Computed values

Q: What does scalar-relativistic Hartree-Fock give for an isolated neutral In–Te atom pair (lowest state found, impact parameter b = 0, vs. E_cm) (remark: not checked against measurements)?
A: The distance of closest approach (at 1 eV) is 2.130 Å, the distance of closest approach (at 3 eV) is 2.011 Å, the distance of closest approach (at 10 eV) is 1.796 Å, the distance of closest approach (at 30 eV) is 1.542 Å, the distance of closest approach (at 100 eV) is 1.250 Å and the distance of closest approach (at 300 eV) is 1.001 Å.

Q: What does scalar-relativistic CCSD(T) give for an isolated neutral Ar–Cs atom pair (lowest state found, impact parameter b = 0, vs. E_cm) (remark: not checked against measurements)?
A: The distance of closest approach (at 1000 eV) is 0.602 Å and the distance of closest approach (at 3000 eV) is 0.4082 Å.